DFT results

* a free-standing (001) film of 6 cation layers cut from polar orthorhombic (Pca21) HfO2, polar axis c, 1×2 cell, with 2 × (OH⁻ added on the positive face and H⁺ added on the negative face), doped with 1 Mg for Hf and 1 O vacancy per 52 Å² cell, dopants in the outermost cation layer at the polarization's negative face: r2SCAN+rVV10 (remark: this method missed its lab check; the doped film is only metastable with the dopants in the middle; includes a lasting rearrangement of the host with the dopants in the middle; includes a rearrangement of a face with the dopants in the middle) segregation energy from the film's middle (negative if favorable) -0.737 eV per Mg